{"formula": "thermal ALD of Mo on Mo(110) from Mo(CO)6, then O2, then H2", "case": "doses: 10 Pa for 2 s then 100 Pa for 10 s then 100 Pa for 10 s, with 5 s purges", "xc": "a mean-field microkinetic model on optB88-vdW//rev-vdW-DF2 (worse than guessing on published processes)", "remark": "this model missed its lab check; the model has no sink for the precursor's carbon, so any that stays limits growth; saturation is unsure, as dense layers rebuild the surface; unlimited, CVD-like growth from an endless supply of gas, with solid C favoured", "net Mo growth per cycle (300 °C) [atoms/nm²]": 90000, "net Mo growth per cycle (400 °C) [atoms/nm²]": 91000}
{"formula": "thermal atomic layer deposition of MoSi2 from MoCl5 followed by SiH3Cl on the Si-terminated (112) surface of tetragonal MoSi2", "case": "doses: 10 Pa for 2 s then 100 Pa for 10 s, with 5 s purges", "xc": "a mean-field microkinetic model on RPBE//rev-vdW-DF2 (worse than guessing on published processes)", "remark": "this model missed its lab check; some by-products' volatility is assumed; saturation is unsure, as dense layers rebuild the surface; etching; that may be false, as this functional puts deposition too far uphill; the amount may depend on the film's assumed reach", "net Mo growth per cycle (200 °C) [atoms/nm²]": -4.6, "net Si growth per cycle (200 °C) [atoms/nm²]": -9.1, "net Mo growth per cycle (300 °C) [atoms/nm²]": -5.0, "net Si growth per cycle (300 °C) [atoms/nm²]": -10, "net Mo growth per cycle (400 °C) [atoms/nm²]": -5.0, "net Si growth per cycle (400 °C) [atoms/nm²]": -10}